Calculated properties

Formula & Space group & Method & Computed VBM-to-CBM gap of the insulating spin channel [eV] \\
\hline
Pu$_{2}$Br$_{2}$Cl$_{3}$ & C2/m, #12 & r2SCAN+U & 4.40 \\
Co$_{3}$Ti$_{2}$Ge$_{2}$ & R3m, #160 & DFT (r2SCAN) & 1.08 \\
Sr8Fe8O23 & I4/mmm & r2SCAN+U & 0.82 \\
Fe$_{2}$CdRbBr$_{8}$ & C2/m, #12 & r2SCAN+U+rVV10 & 3.57 \\
W$_{3}$RhTl$_{2}$O$_{12}$ & C2/m, #12 & DFT (r2SCAN) & 1.05 \\
CrMn$_{7}$La$_{2}$Ca$_{6}$O$_{24}$ & P-1, #2 & r2SCAN+U & 1.83 \\
Cs2Cu3PaCl12 & R-3m & r2SCAN+U+rVV10 & 0.69 \\
KSrFeCmO$_{6}$ & F-43m, #216 & r2SCAN+U & 2.39 \\
Li3Mn3VS8 & R-3m & DFT (r2SCAN) & 1.33 \\
Np2AmO6 & P-3m1 & r2SCAN+U & 3.99 \\
PuCm$_{6}$O$_{12}$ & R-3, #148 & r2SCAN+U & 3.32 \\
Am$_{2}$LiO$_{3}$ & Immm, #71 & DFT (r2SCAN) & 3.51 \\
UNiNaS$_{3}$ & Cmcm, #63 & DFT (r2SCAN) & 1.38 \\
CuAg$_{4}$F$_{7}$ & C2/m, #12 & DFT (r2SCAN) & 1.42 \\
Ce4ThO9 & I-4 & r2SCAN+U & 3.57 \\
ZrSc$_{2}$Ba$_{3}$O$_{9}$ & P-3m1, #164 & DFT (r2SCAN) & 4.77 \\